DFT results

| Compound | Symmetry | Theory | Result | observed |
|---|---|---|---|---|
| Ba₄Zn | I4/mmm | r2SCAN | log moment slope with log volume 0.23; hydrostatic bulk modulus 11.2 GPa | - |
| BaYBr₅ | C2/c | r²SCAN+rVV10 | volume 34.8 Å³/atom | - |
| Sr₂CuO₂Cl | R3̄m | HSE06 | theoretical band gap 4.19 eV | - |
| BaLu2Te4 | Pnma | r²SCAN+rVV10 | energy of formation -1.75 eV/atom | - |
| PuI₃ | R3̄ | r²SCAN+rVV10 | energy of formation -1.41 eV/atom | PuI3 (Cmcm): formation enthalpy -556 kJ/mol |
| Rb2TiVS4 | Fddd | r²SCAN+rVV10 | electron mass (along a) 1.2 m_e; electron mass (along b) 2.5 m_e; electron mass (along c) 11 m_e | - |
| FeCr₂O₈(NO₂) | C2/m | r²SCAN+U+rVV10 | electron mass (at 10° from a) 13 m_e; electron mass (along b) 24 m_e; electron mass (at 10° from the normal to the ab plane) 37 m_e | - |
| Ca₂Pt₄Ge₃As | P4̄m2 | r2SCAN | colour CIELAB (L*) 80; colour CIELAB (a*) 3; colour CIELAB (b*) 11; colour CIELAB (C*) 12 | - |
| TiFeCoIn | F4̄3m | r2SCAN | bulk modulus 133 GPa | - |
| SrMg₂V₂O₈ | I4₁cd | r2SCAN | mean Bader charge (Sr) 1.69 e; mean Bader charge (Mg) 1.77 e; mean Bader charge (V) 2.26 e; mean Bader charge (O) -1.22 e | - |
| Hf₂Ru₃Sn | P4/mmm | r2SCAN | electrons per atom (filled shells, Sn 5p) 2.6; band centre from the Fermi level (filled shells, Sn 5p) -4.80 eV | - |
| OsOCl₂ | Immm | r²SCAN+rVV10 | quadrupole coupling size (Cl) 39.2 MHz; highest NQR line (Cl) 20.4 MHz | - |
| Hf₆Sn₂B | P6̄2m | r2SCAN | electrons per atom (filled shells, Sn 5p) 3.0; band centre from the Fermi level (filled shells, Sn 5p) -2.91 eV | - |
| C₅H₅ON₃ | P1̄ | r²SCAN+rVV10 | elastic constant (C24) -1.6 GPa; elastic constant (C25) -1.3 GPa; elastic constant (C26) -6.1 GPa; elastic constant (C34) -0.1 GPa; elastic constant (C35) -9.8 GPa; elastic constant (C36) 3.4 GPa | - |
| Al₂GeS₄ | C2/m | r²SCAN shifted to the HSE06 gap | refractive index at 589 nm (at 11° from c) 3.06; refractive index at 589 nm (along b) 3.48; refractive index at 589 nm (at 12° from a) 3.85 | - |
| HfRhIrIn | I4̄m2 | r2SCAN | electrons per atom (filled shells, In 5s) 1.1; band centre from the Fermi level (filled shells, In 5s) -7.04 eV; electrons per atom (filled shells, In 5p) 2.3; band centre from the Fermi level (filled shells, In 5p) -3.95 eV | - |